Within r2SCAN meta-GGA, a free-standing 1.1 nm thick (100) film of CuAl2 (I4/mcm) (11 atomic layers, both faces Al-terminated and cut 1.09 Å above the next Al layer, with 3.5 H atoms/nm² adsorbed in an ordered layer on the top face, 300 K, current along [001]) (remark: not checked against measurements; partly reconstructed from the ideal cut) is found to have a ballistic-limit G/W (chemical potential shift Δμ = -0.2 eV) of 11.1 G₀/nm, a ballistic-limit G/W (chemical potential shift Δμ = -0.1 eV) of 11.9 G₀/nm, a ballistic-limit G/W (chemical potential shift Δμ = +0.1 eV) of 10.1 G₀/nm and a ballistic-limit G/W (chemical potential shift Δμ = +0.2 eV) of 9.75 G₀/nm.

Within optB88-vdW//rev-vdW-DF2, the dissociation of adsorbed cyclo[CH(SiI<sub>2</sub>)CHCHCHCH] into adsorbed cyclo[CH(SiI)CHCHCHCH] and adsorbed I on the Si-terminated (210) surface of HfSi (cell axes ordered b < c < a) (remark: the same calculation in rev-vdW-DF2 missed its lab check) is found to have an activation energy from the adsorbed reactant of 0.02 eV.

Lithium substituting for hafnium in t-hafnium oxide was studied in DD-RSH-CAM, where its nearest-neighbour distance d<sub>NN</sub> of Li (neighbour: O), charge -3 equals 2.16 Å and its off-center displacement of Li (charge state -3) equals 0.01 Å.

the protonolysis reaction SiH<sub>2</sub>Cl<sub>2</sub>(g) + CH<sub>3</sub>CH<sub>2</sub>OH(g) → SiHCl<sub>2</sub>OCH<sub>2</sub>CH<sub>3</sub>(g) + H<sub>2</sub>(g) was studied in CCSD(T)//ωB97X-D3(BJ) (remark: the same calculation in ωB97M-V missed its lab check on activation energies), where its activation enthalpy at 298 K relative to the separated reactants on the singlet surface equals 112.0 kJ mol⁻¹.